First-principles data

| Crystal | System | Functional | Remark | Energy of the +2/0 charge transition level above the valence-band maximum of silicon [eV] | EC − Et (+2/0, Si) [eV] | Fermi level above the amorphous SiO2 VBM at which charge states +2 and 0 have equal formation energy [eV] | E_CBM(a-SiO2) − ε(+2/0) [eV] |
|---|---|---|---|---|---|---|---|
| normal Si-Si bond in the near-interface region of SiO2 on (001)-oriented Si (model 3) | 1.5 Å into the Si from interface 1, at a site bonded to 1 O + 3 Si | hybrid DFT (HSE06) | one site in one model; one charge is only metastable; this method missed its lab check | -0.69 | 1.82 | 2.73 | 4.74 |